{"formula": "rhombohedral MgAl2O4", "sg": "R3m, No. 160", "case": "biaxially strained by -0.5% in the (0001) plane", "measured": "unstrained MgAl2O4 (spinel, Fd-3m): static permittivity 8.2 (ceramic, at 1 kHz)", "xc": "DFT (PBE)", "static dielectric constant": 9}
{"formula": "rhombohedral ScGaN2", "sg": "R3m, No. 160", "xc": "DFT (PBE)", "static dielectric constant": 13}
{"formula": "GeSiO4", "sg": "Cmmm", "case": "-1% uniaxial strain along [100]", "xc": "DFT (PBE)", "static dielectric constant": 13}
{"formula": "CaSnTi2O6", "sg": "Amm2", "xc": "DFT (PBE)", "static dielectric constant": 21}